DFT results

compound & case & functional & remark & result \\
\hline
the gas-phase dissociation Nb(SiMe3)F4 → NbF4 + SiMe3 & - & PBE0-D3(BJ)//ωB97X-D3(BJ) & not checked against measurements & bond dissociation energy at 0 K 1.95 eV \\
amorphous In2O3 & reaction In-O + NH3 → In-NH2 + H-O of one molecule with one In-O bond, at one 2.15 Å bond picked for a low product, with the attacked In bonded to 6 O, and the leaving O to 4 In at angles of 95°, 103° and 124° to the bond & PBE0-D3(BJ) on r²SCAN+rVV10 geometries & not checked against measurements; a learned potential made the glass; the search is unsure in glasses with a metal & energy of the molecular precursor state relative to the gas-phase molecule plus the empty glass 0.67 eV \\